First-principles data

Crystal & Space group & Method & Computed bandgap energy [eV] & measured \\
\hline
ceria (CeO$_2$) & Fm$\bar{3}$m, no. 225 & hybrid DFT (HSE06) & 3.63 & band gap 3.2 eV (cubic) \\